First-principles data

Formula	Space group	Case	Functional	Remark	Result
Ta2NbRh	No. 123	-	PBEsol	-	mean atomic volume 16.4 Å3/atom
LaFe2C2	No. 139	-	LDA	-	lowest zone-center optical phonon frequency (negative if imaginary) 108.2 cm^-1
KNaCdTe2	No. 119	-	LDA	-	mean atomic volume 30.3 Å3/atom
GaAlB2N4	No. 38	-1.6% isotropic strain within the (001) plane	HSE06+BSE	-	refractive index n at 589 nm with electron-hole interaction 2.289
LaPtAs	No. 109	+3% isotropic strain within the (110) plane	PBEsol	-	computed bandgap energy 0.00 eV
Au3Al2	I4/mmm	-	r2SCAN-L	doubtful: it includes the strain energy of another functional's geometry	formation enthalpy -0.22 eV per atom
La3GaO	No. 221	-	PBEsol	-	unit-cell edge length a 4.939 angstrom; mass density 6.925 g/cc; average nearest-neighbor distance 2.674 angstrom; mean separation ⟨d⟩ between gallium and its 12 closest neighbors 3.492 angstrom
La4TeSe3S2	No. 6	-	HSE06+D3(BJ)	-	Hill shear modulus 14.95 GPa; Young's modulus (Voigt–Reuss–Hill average) 39.38 GPa; ω_max(Γ) of the simulation cell 231.4 cm^-1; ΔE_mix vs. R-3m La2Te2S and R-3m La2Se2S 3.885 meV/atom; isotropic Poisson ratio (VRH) 0.317
YInGaAlN4	No. 6	-	LDA	doubtful: it includes the strain energy of another functional's geometry	ΔE_mix vs. Pmm2 YGa2AlN4 and Pmm2 YIn2AlN4 0.683 meV/atom
WOF3	Cmcm	+2.4% biaxial strain in the (100) plane	LAK	-	DOS within ~0.2 eV of EF 0.698 states/eV per atom
HfPtNiZn	F-43m	+1% biaxial strain in the (111) plane	PBEsol+DMFT	-	maximum long-time d-shell magnetic moment in the paramagnetic phase 0.100 μ_B; maximum short-time (τ = 0) d-shell moment 0.998 μ_B; quasi-particle mass in units of the bare band mass 1.190
Sn3Si7	I-4m2	on the lattice of Ge3Si7	r²SCAN	-	average nearest-neighbor distance 2.357 angstrom; mean distance d_avg of the 4 nearest atoms from the Sn site 2.570 angstrom